| crystal | symmetry | theory | remark | formation energy [eV/atom] | observed |
|---|---|---|---|---|---|
| MnP-type iridium monosilicide | - | r2SCAN-L | doubtful: it includes the strain energy of another functional's geometry | -0.62 | formation enthalpy -133.89 kJ/mol, or -0.69383 eV/atom |
| SrAgAlGa$_5$ | P4mm, tetragonal | DFT (r2SCAN) | - | -0.26 | - |
| MnCoGa | I4mm, tetragonal | PET-OMat-S (machine-learned potential) | - | -0.17 | - |
| MgZrNi2 | Fm-3m | SevenNet-0 (machine-learned potential) | - | -0.35 | - |